DFT results

compound	functional	remark	0 K thermochemical threshold energy [eV]
gas-phase negative ion formation via e⁻ + TaF$_{3}$Cl → TaF$_{3}$ + Cl⁻	CCSD(T)//ωB97X-D3(BJ)	not checked against measurements	0.49
electron-impact ion-pair formation from gas-phase CrO$_{2}$Cl(NH$_{2}$) giving CrO$_{2}$(NH$_{2}$)⁺ and Cl⁻	B2GP-PLYP-D3(BJ)//ωB97X-D3(BJ)	not checked against measurements	9.03